{"formula": "ZrPCl", "sg": "P3m1, No. 156", "case": "(0001)-plane biaxial strain: +1.6%", "xc": "PBE+D3(BJ)", "calculated VBM–CBM gap [eV]": 1.8}
{"formula": "orthorhombic BaCl2", "sg": "Pnma", "xc": "DFT-PBEsol", "calculated VBM–CBM gap [eV]": 4.9}
{"formula": "Ge2BiSb3Te8", "sg": "Pm", "case": "-2% biaxial strain in the (001) plane", "xc": "DFT-PBE", "calculated VBM–CBM gap [eV]": 0.2}
{"formula": "wurtzite AlAs", "xc": "LAK", "calculated VBM–CBM gap [eV]": 2.4, "experimental value": "AlAs (F-43m): band gap 2.2 eV (298 K)"}
{"formula": "Al6Se7", "sg": "P2_1/m, No. 11", "case": "+2% biaxial strain in (100), no Poisson relaxation", "xc": "DFT-HSE06", "remark": "doubtful: the step to a band edge, which was taken from another method's bands, may not hold here", "calculated VBM–CBM gap [eV]": 0.5}
{"formula": "SnZrHf2O8", "sg": "Pm, No. 6", "xc": "DFT-HSE06", "calculated VBM–CBM gap [eV]": 4.7}
{"formula": "rock-salt LaP", "sg": "Fm-3m, No. 225", "xc": "r2SCAN+rVV10", "remark": "doubtful: so small a gap may close between the k-points", "calculated VBM–CBM gap [eV]": 0.1}
{"formula": "4H-SiC", "case": "(0001)-plane biaxial strain: +2.25%", "xc": "TPSS", "calculated VBM–CBM gap [eV]": 2.2, "experimental value": "unstrained SiC (4H, P63mc): band gap 3.2 eV (indirect)"}
{"formula": "Mn8Zr3Si", "sg": "P3m1, No. 156", "case": "FM", "xc": "DFT-PBEsol", "calculated VBM–CBM gap [eV]": 0.0}
{"formula": "Y2Mn2O7", "sg": "Fd-3m", "case": "spins alternating (001) planes", "xc": "DFT-HSE06", "calculated VBM–CBM gap [eV]": 2.8}
{"formula": "PbCd2S2Se", "sg": "P3m1", "xc": "PBE0", "calculated VBM–CBM gap [eV]": 2.4}
{"formula": "TiPbO3", "sg": "P4mm, No. 99", "case": "(001)-plane biaxial strain: +2.4%", "xc": "HSEsol", "calculated VBM–CBM gap [eV]": 2.7}
{"formula": "TaNbS5", "sg": "Pm", "xc": "DFT-r2SCAN", "calculated VBM–CBM gap [eV]": 0.0}
{"formula": "PbY2Ta2O9", "sg": "I4/mmm", "case": "at 4 GPa", "xc": "DFT-HSE06", "calculated VBM–CBM gap [eV]": 3.2}
{"formula": "Al2TeSe", "case": "sheet", "xc": "DFT-PBEsol", "calculated VBM–CBM gap [eV]": 1.8}
{"formula": "HfSi2O6", "sg": "C2", "case": "+0.8% biaxial strain in the (001) plane", "xc": "HSE06@PBE", "calculated VBM–CBM gap [eV]": 6.7}
{"formula": "AlFe3H", "sg": "Pm-3m, No. 221", "case": "-0.8% axial strain in the [110] direction", "xc": "DFT (LDA)", "calculated VBM–CBM gap [eV]": 0.0}
{"formula": "GaB5N3Sb3", "sg": "C2", "xc": "r2SCAN+rVV10", "calculated VBM–CBM gap [eV]": 0.6}
{"formula": "ordered Hf0.25Zr0.75O2", "sg": "Pmm2, No. 25", "xc": "DFT (LDA)", "calculated VBM–CBM gap [eV]": 4.0}
{"formula": "CdZnSeTe", "sg": "Pm", "case": "-2% biaxial strain in the (001) plane", "xc": "HSE06@PBE", "calculated VBM–CBM gap [eV]": 1.3}
{"formula": "Sb2Se2Te", "sg": "R-3m", "case": "+1% biaxial strain in the (0001) plane", "xc": "r2SCAN+D4", "calculated VBM–CBM gap [eV]": 0.3}
{"formula": "Al2B2N3As", "sg": "Pmm2", "xc": "DFT-PBEsol", "calculated VBM–CBM gap [eV]": 0.0}
{"formula": "ordered Sn0.5Si0.5O2", "sg": "Cmmm, No. 65", "case": "+2% biaxial strain in (001), no Poisson relaxation", "xc": "GW (G₀W₀@PBEsol)", "calculated VBM–CBM gap [eV]": 3.6}
{"formula": "AgLaOS", "sg": "P4/nmm, No. 129", "xc": "DFT-HSE06", "calculated VBM–CBM gap [eV]": 2.4}